First-principles data

[r²SCAN+rVV10] unsupported 6-cation-layer (001) slab cleaved from ferroelectric o-HfO2 (Pca21), cerium substituted for hafnium in the surface cation layer on the negative polar side, 1 per 52 Å² (1×2) cell, each cell with 2 OH⁻ added on the positive side and 2 H⁺ on the negative, polar axis along c (remark: not checked against measurements): average effective coordination number of Ce = 5.6, average length of the bonds formed by cerium = 2.268 Å, ⟨q_Bader⟩ of Ce = 2.37 e, average change in bond vectors far from the dopants = 0.01 Å